Computed values

Task: estimate the r²SCAN result for tetragonal VWIr6 (space group #123).
Answer: colour CIELAB (L*) 84, colour CIELAB (a*) 1, colour CIELAB (b*) -1 and colour CIELAB (C*) 2

Q: What does r²SCAN give for hexagonal Ta3GeB2 (space group #194)?
A: The colour CIELAB (L*) is 77, the colour CIELAB (a*) is 1, the colour CIELAB (b*) is 3 and the colour CIELAB (C*) is 4.

Q: What does r²SCAN give for LaCuPF (space group P4/nmm)?
A: The colour CIELAB (L*) is 69, the colour CIELAB (a*) is 0.00, the colour CIELAB (b*) is -6 and the colour CIELAB (C*) is 6.

Task: estimate the r²SCAN result for Zr6TaIr5 (space group Cmmm).
Answer: colour CIELAB (L*) 81, colour CIELAB (a*) 1, colour CIELAB (b*) 4 and colour CIELAB (C*) 4